{"compound": "Ag2TaNbO6", "space_group": "R3", "method": "DFT-PBE", "density [g/cm³]": 7.767, "mean distance to the nearest neighbour [Å]": 2.033, "lattice constant a [Å]": 5.570, "lattice constant c [Å]": 13.98, "mean distance from the Ag site to its 6 nearest neighbours [Å]": 2.609}
{"compound": "TiCrTe2", "space_group": "P-3m1", "method": "DFT-PBE", "density [g/cm³]": 6.515, "mean distance to the nearest neighbour [Å]": 2.825, "lattice constant a [Å]": 4.026, "lattice constant c [Å]": 6.446, "mean distance from the Te site to its 6 nearest neighbours [Å]": 2.829}
{"compound": "TaNb2C3", "space_group": "C2/m", "system": "C2/m-type ordering", "method": "DFT-PBE", "density [g/cm³]": 9.906, "mean distance to the nearest neighbour [Å]": 2.233, "lattice constant a [Å]": 5.486, "lattice constant b [Å]": 9.509, "lattice constant c [Å]": 5.490, "β of the conventional cell [°]": 109.4}
{"compound": "Ir4Mn3Al", "space_group": "Im-3m", "method": "DFT-PBEsol", "density [g/cm³]": 14.82, "mean distance to the nearest neighbour [Å]": 2.595, "lattice constant a [Å]": 5.993, "mean distance from the Ir site to its 8 nearest neighbours [Å]": 2.595}